Computed values

Within hybrid DFT (HSE06), Pt3Au (Pm-3m, #221) is found to have a theoretical band gap of 0.0 eV.